DFT results

Calculations on the reaction Co(iPr-amd)2* → Co(CH3CH(CH3)NC(CH2)NCH(CH3)CH3)(iPr-amd)* + H* on Si-terminated CoSi2(111) precovered with 6.1 Co per nm² (1.49 nm² cell, iPr-amd: N,N'-diisopropylacetamidinate) with rev-vdW-DF2 (remark: this method missed its lab check on clean surfaces' barriers; the program warned about an electronic state; the clean surface was searched harder than the layer; it binds differently on the clean surface) yield an energy of the transition state less that on the clean surface, both relative to the gas of -1.20 eV.

Calculations on the reaction Ru(Me-amd)2(CO)2* → Ru(Me-amd)(CO)2* + Me-amd* on Ru(10-15) precovered with 5.9 Al per nm² (1.69 nm² cell, Me-amd: N,N'-dimethylacetamidinate) with RPBE//rev-vdW-DF2 (remark: DFT didn't follow the whole path; it binds differently on the clean surface) yield an energy of the transition state less that on the clean surface, both relative to the gas of 0.80 eV.

With rev-vdW-DF2, we obtain for the reaction Cu(hfac)(vtms)* → Cu(hfac)* + vtms* on Al-terminated θ-CuAl2(001) precovered with 21.9 Cu per nm² (1.83 nm² cell, hfac: hexafluoroacetylacetonate, vtms: vinyltrimethylsilane, SiC5H12) (remark: this method missed its lab check on clean surfaces' barriers; the surface itself rearranges; counts from the reactant's rearranged layer; the layer is metastable; it binds differently on the clean surface; the clean surface's value is doubtful) an energy of the transition state less that on the clean surface, both relative to the gas of 0.43 eV.

Calculations on IrCl(CO)3* + B* → Ir(CO)3* + BCl* on Ir(111) (21.3 B/nm² precoverage) (1.03 nm² cell) with RPBE//rev-vdW-DF2 (remark: the search may have missed a lower arrangement of the layer) yield an energy of the transition state less that on the clean surface, both relative to the gas of 1.44 eV.